Calculated properties

1. Ti₂CCl₂–Sb₂Te₃ monolayer interface: r²SCAN+rVV10 with HSE06 band edges (remark: this method failed a lab check: a barrier's change between two contacts, against spectra) n-type Schottky barrier 0.261 eV, p-type Schottky barrier 0.473 eV
2. VIr₃ (100)/Sr₂Ta₂O₇ (010) contact: r²SCAN+rVV10 with HSE06 band edges (remark: this method failed a lab check: a barrier's change between two metals on one substrate) n-type Schottky barrier 0.0465 eV, p-type Schottky barrier 4.31 eV
3. Fm-3m Pb(111) on Fm-3m SnF3(111): r²SCAN+rVV10 with HSE06 band edges (remark: this method failed a lab check: a barrier's change between two metals on one substrate) n-type Schottky barrier 1.04 eV, p-type Schottky barrier 2.93 eV
4. IrGe (001)/tetragonal ZrO₂ (001) contact: r²SCAN+rVV10 with HSE06 band edges (remark: this method failed a lab check: a barrier's change between two metals on one substrate) n-type Schottky barrier 1.38 eV, p-type Schottky barrier 4.31 eV